Simulation summary

Within r2SCAN meta-GGA, FeCuC5N6O in I4mm is found to have a V/N of 19.6 Å^3/atom.
Within HISS, Mg₂AgGaTe₄ in No. 121 is found to have a V/N of 32.0 Å^3/atom.
FrCs3Br4 in Cmmm was studied in DFT (PBEsol), where its V/N equals 47.3 Å^3/atom.
Within r2SCAN+rVV10, Hf₃MoSSe₅Te₂ in No. 6 is found to have a V/N of 24.8 Å^3/atom.
Within DFT-LDA, Ga5As2Sb3 in Imm2 is found to have a V/N of 25.5 Å^3/atom.
RbBiO₂ in No. 15 was studied in SevenNet-0 (machine-learned potential), where its V/N equals 23.0 Å^3/atom.
Within DFT (PBEsol), AgGaSe₂O₈ in No. 12 (-1% biaxial strain in the (001) plane) is found to have a V/N of 13.3 Å^3/atom.
MoSbAs in No. 36 was studied in r2SCAN meta-GGA, where its V/N equals 19.5 Å^3/atom.
InYScAl in No. 216 was studied in DFT (PBEsol), where its V/N equals 22.2 Å^3/atom.
Within DFT (PBEsol), TaRhRuCu in No. 216 is found to have a V/N of 14.0 Å^3/atom.
Zr₂Nb₂Pd in No. 139 was studied in PET-OMAD-S (machine-learned potential), where its V/N equals 18.5 Å^3/atom.
Within MS1, TaTiCN in No. 187 is found to have a V/N of 10.7 Å^3/atom.